According to PBEsol, orthorhombic C2 U1 W1(001) surface (No. 62) (thickness t = 11.0 Å) has a workfunction of 4.86 eV.
According to HSE06, monoclinic Ca3 Pd2 Sn3(010) surface (No. 12) (thickness t = 9.2 Å) has a D(E) averaged from about 0.2 eV below to about 0.2 eV above EF of 0.401 states/eV per atom.
At the SCAN+rVV10 level, W substituting for Nb (WNb) (next to 2 Hf, 10 Nb and 2 Ti) in orthorhombic Hf1 Nb6 Ti1 (No. 65) (1 out of 24) shows a D(E) averaged from about 0.4 eV below to about 0.4 eV above EF of 1.436 states/eV per atom.
At the HSE06 level, rhombohedral Ag1 Bi6 Pt1 (No. 148) shows a D(E) averaged from about 0.2 eV below to about 0.2 eV above EF of 0.394 states/eV per atom.
At the PBEsol level, a (110) film of MgCo3Al2 (about 8 Å thick, with In for the outermost Al) shows a workfunction of 4.18 eV.
According to HSE06, a neutral Ni-on-Br antisite in FrNiBr3 (P63/mmc) (30-atom cell) (remark: doubtful) has a computed maximum gap around the Fermi energy of 1.711 eV.
According to r2SCAN, the (10-10) surface of Nb2V3Al (P63/mmc) (12.7 Å film) has a D(E) averaged from about 0.2 eV below to about 0.2 eV above EF of 1.101 states/eV per atom.
According to HISS, a neutral S-on-As antisite in AgCu2AsS4 (I-42m) (40-atom cell) has a computed gap between the highest occupied and lowest unoccupied levels of 0.891 eV, a net spin magnetization integrated over the cell of 1 μB and a largest single-site spin moment (m_max) of 0.153 μB.